Simulation summary

clean (0001) facet of Ru, bis(cyclopentadienyl)nickel adsorbed on a full inhibitor layer of aniline (bound by aniline → C6H6N* + ½ H2; 1.9 per nm²), less one molecule per cell,, 1.57 nm² periodic slab model | r2SCAN+rVV10 (remark: not checked against measurements) | molecular adsorption energy (negative if bound): -3.29 eV
clean (110) facet of W, tricarbonyl(trimethylenemethane)ruthenium adsorbed on a full inhibitor layer of butanethiol (bound by BuSH → C4H9S* + ½ H2; 6.1 per nm²), 1.48 nm² periodic slab model | optB88-vdW//r2SCAN+rVV10 (remark: not checked against measurements) | molecular adsorption energy (negative if bound): -0.42 eV
a-HfO2 with an OH site density of 6.7 sites/nm², tetrakis(dimethylamido)hafnium adsorbed on a full inhibitor layer of HCOOH (bound by HCOOH + OH* → CHO2* + H2O; 6.7 per nm²), less one molecule per cell,, 1.19 nm² periodic slab model | ωB97M-V//r2SCAN+rVV10 (remark: not checked against measurements; one patch of a glass that a learned potential made) | molecular adsorption energy (negative if bound): -1.37 eV
pristine TiN(100), bis(ethylcyclopentadienyl)ruthenium adsorbed on a full inhibitor layer of diethyl sulfide (bound by Et2S → C2H5S* + C2H5*; 2.2 per nm²), less one molecule per cell,, 1.78 nm² periodic slab model | optB88-vdW//r2SCAN+rVV10 (remark: not checked against measurements) | molecular adsorption energy (negative if bound): -1.34 eV
a-SiO2 with an OH site density of 4.1 sites/nm², H2O adsorbed on a full inhibitor layer of butyl(dimethylamino)dimethylsilane (bound by SiMe2(nBu)(NMe2) + H* → SiC6H15* + C2H7N; 2.1 per nm²), 1.45 nm² periodic slab model | rev-vdW-DF2//r2SCAN+rVV10 (remark: r2SCAN+rVV10 missed its lab check on layers' densities and losses; one patch of a glass that a learned potential made; the slab has a lower form) | molecular adsorption energy (negative if bound): -0.43 eV
clean (110) facet of Cu, MoCl5 adsorbed on a full inhibitor layer of (dimethylamino)trimethylsilane (bound by SiMe3(NMe2) → SiC5H14N* + ½ H2; 1.9 per nm²), 1.08 nm² periodic slab model | optB88-vdW//r2SCAN+rVV10 (remark: not checked against measurements; the inhibitors move aside, over an unknown barrier) | molecular adsorption energy (negative if bound): -2.76 eV